Simulation summary

## Cd₂ZnPSCl (space group #9)
DD-r²SCANH with spin-orbit coupling results
DD-r²SCANH Eg(min. direct) − Eg(fundamental): 0.03 eV

## Si₃C (space group #122)
HSE06+D3 results
formation enthalpy: 0.07 eV/atom

## (010)-oriented CrB-type WB surface
DFT-PBEsol results
E_vac − EF: 4.71 eV

## Sr3Mg4ON4 (space group R-3m)
DFT-r2SCAN results
V/N: 14.8 Å3/atom

## MnHf4N5 (space group I4/m)
DFT-r2SCAN results
magnetization M: 0.00 μB per atom

## AlSi2C2N (space group Cmc21)
r²SCAN+rVV10 results
formation enthalpy: -0.69 eV/atom

## Mo5N6 (space group P63/mcm), neutral N vacancy, N-rich
DFT-r2SCAN results
E_form: 1.48 eV

## Fe₄CoBi₂ (space group #140)
DFT-r2SCAN results
largest atom-resolved magnetic moment: 2.94 Bohr magnetons
magnetic polarization J: 1.27 T
Fermi-level spin polarization magnitude: 61 %
energy gain of the FM state over the most stable alternative spin configuration: 9 meV per magnetic atom